First-principles data

compound & case & functional & remark & zinc-67 quadrupolar coupling C_Q [MHz] & quadrupole asymmetry parameter η \\
\hline
amorphous GaZnO_x (Ga/Zn = 1/5) & Zn atom (neighbours O at 1.98, 2.05 and 2.16 Å; H at 1.67 Å; nearest metal Zn at 2.85 Å; 1.67 Å from the defect) at interstitial H (charge -1; as H on metal; nearest metals Zn at 1.7 Å, Zn at 1.7 Å, Zn at 2.2 Å, Zn at 2.8 Å and Zn at 3.4 Å) & r²SCAN & such values missed their lab check; a learned potential made the glass; usually not the lowest form at this charge & -22.6 & 0.64 \\